DFT results

rev-vdW-DF2 run on Mo(NH2)(HI)I2 on Mo/N-terminated β-Mo2N(001) (remark: close to its periodic image, so may depend on the cell's size; some starts fell apart, so it may be short-lived) finished: Mo–N bond length in the adsorbate = 2.16 Å, N–H bond length in the adsorbate = 1.02 Å